Ta2Co2RuIrZn2 [P-4m2, no. 115]
functional: r2SCAN+SOC
orbital magnetic moment of tantalum with spins along c: 0.013 μB
orbital magnetic moment of iridium with spins along c: 0.036 μB
Ru orbital magnetic moment (spin quantization axis along a): 0.011 μB
Ir orbital magnetic moment (spin quantization axis along a): 0.015 μB

Mg3AuAl3Ge2 [P-62m], 197Au Mössbauer spectrum
functional: r2SCAN meta-GGA
electric quadrupole splitting at the gold nucleus: -0.45 mm/s
gold electric field gradient (Vzz): -4.27 ×10²¹ V/m²
(Vxx − Vyy)/Vzz at the Au site: 0.00

Mn3FeCo4 [P4/mmm, no. 123]
functional: r2SCAN+SOC
MAE per unit volume: 0.14 MJ/m³
magnetic anisotropy energy (MAE): 0.0098 meV per magnetic atom
anisotropy field: 0.16 T
magnetic hardness parameter κ: 0.19
theoretical limit of the magnetic energy product (BH)_max: 254 kJ/m³

Cr2MnCo5 [I4/mmm, no. 139]
functional: r2SCAN+SOC
orbital magnetic moment of chromium with spins along c: -0.011 μB
orbital magnetic moment of manganese with spins along c: 0.010 μB
Cr orbital magnetic moment (spin quantization axis along a): -0.002 μB
Mn orbital magnetic moment (spin quantization axis along a): 0.018 μB